First-principles data

Compound, Space group, Case, Theory, Substitutional energy [eV]
Ti2ScSr3O9, "P-3m1, trigonal", "N at the O position (N_O) (next to 2 Ti), 1 in 18", r2SCAN meta-GGA, 5.07
AlNiRh2, "P4/mmm, tetragonal", "Fe at the Al position (Fe_Al), 1 in 8", MACE-MPA-0 (machine-learned potential), 2.25